Simulation summary

## SiO$_2$(101) (α-cristobalite, single SiOH: 4.9 nm⁻²), Fe atom (in C8H17FeN2; bonded to 2 N, and to 2 O of the surface) of the adsorbed product of the step O-H* + Fe(iPr-amd)2 → O-Fe(iPr-amd)* + HiPr-amd (iPr-amd = N,N'-diisopropylacetamidinato), adsorbed at a surface density of 0.61 × 10¹⁴ per cm²
HSE06 ΔSCF on r2SCAN+rVV10 geometries results
remark: not checked against measurements; the product may have lower forms; less sure, as electrons probably drifted into a level that the hole pulls down; about the mean of a spin-split line; functionals disagree widely; less sure for a transition metal in a compound
Fe 2p3/2 chemical shift referenced to the iron atom bonded to 5 C in the free Fe(CO)$_5$ molecule: -1.08 eV